Computed values

Calculations on NiAs-type BaO [P63/mmc] with r²SCAN yield a calculated density of 6.20 g/cc, a formation energy ΔEcp relative to the most competing phases of 15 meV per atom and a crystal binding energy relative to isolated atoms of 5.18 eV atom⁻¹. As measured, BaO (Fm-3m) has a cohesive energy of 983 kJ/mol (298 K, standard enthalpy of atomisation). As measured, BaO (rock salt, Fm-3m) has a density of 5.992 g/cm³ (298 K, X-ray density).
Calculations on CaPt4B [P6/mmm] with r²SCAN yield a calculated density of 14.20 g/cc, a formation energy ΔEcp relative to the most competing phases of 22 meV per atom, a crystal binding energy relative to isolated atoms of 5.88 eV atom⁻¹ and a total density of states (TDOS) at EF of 0.44 per eV per atom.
With r²SCAN, we obtain for monoclinic Sc6Ta2C7 [C2/m] a calculated density of 6.14 g/cc, a formation energy ΔEcp relative to the most competing phases of 34 meV per atom, a crystal binding energy relative to isolated atoms of 6.93 eV atom⁻¹ and a total density of states (TDOS) at EF of 0.29 per eV per atom.
Calculations on tetragonal Hf5N4 [I4/m] with r²SCAN yield a calculated density of 13.62 g/cc, a formation energy ΔEcp relative to the most competing phases of 43 meV per atom, a crystal binding energy relative to isolated atoms of 7.37 eV atom⁻¹ and a total density of states (TDOS) at EF of 0.44 per eV per atom.
Calculations on tetragonal Mn2Co2Al [I4/mmm] with r²SCAN yield a calculated density of 6.90 g/cc, a formation energy ΔEcp relative to the most competing phases of 54 meV per atom, a crystal binding energy relative to isolated atoms of 4.20 eV atom⁻¹ and a total density of states (TDOS) at EF of 0.44 per eV per atom.
Calculations on half-Heusler ScPtSb with r²SCAN yield a calculated density of 9.38 g/cc, a formation energy ΔEcp relative to the most competing phases of -265 meV per atom and a crystal binding energy relative to isolated atoms of 5.39 eV atom⁻¹.
With r²SCAN, we obtain for CaAl2Si2-type BaMg2As2 [P-3m1] a calculated density of 4.13 g/cc, a formation energy ΔEcp relative to the most competing phases of -123 meV per atom and a crystal binding energy relative to isolated atoms of 3.39 eV atom⁻¹.
With r2SCAN+rVV10, we obtain for CsLa2PS2 [R-3m] a calculated density of 4.56 g/cc, a formation energy ΔEcp relative to the most competing phases of 2 meV per atom and a crystal binding energy relative to isolated atoms of 5.22 eV atom⁻¹.
Calculations on tetragonal NaNi2Ge2 [I-42m] with r²SCAN yield a calculated density of 5.33 g/cc, a formation energy ΔEcp relative to the most competing phases of 93 meV per atom, a crystal binding energy relative to isolated atoms of 3.79 eV atom⁻¹ and a total density of states (TDOS) at EF of 0.36 per eV per atom.
Calculations on tetragonal Li2Co2Ga3 [I4/mmm] with r2SCAN+rVV10 yield a calculated density of 6.12 g/cc, a formation energy ΔEcp relative to the most competing phases of 75 meV per atom, a crystal binding energy relative to isolated atoms of 3.39 eV atom⁻¹ and a total density of states (TDOS) at EF of 0.38 per eV per atom.
Calculations on rhombohedral CeThO4 [R-3m] with r²SCAN yield a calculated density of 8.60 g/cc and a crystal binding energy relative to isolated atoms of 7.49 eV atom⁻¹.
Calculations on YCoNi3B [P6/mmm] with r²SCAN yield a calculated density of 7.47 g/cc, a formation energy ΔEcp relative to the most competing phases of 43 meV per atom, a crystal binding energy relative to isolated atoms of 5.21 eV atom⁻¹ and a total density of states (TDOS) at EF of 0.45 per eV per atom.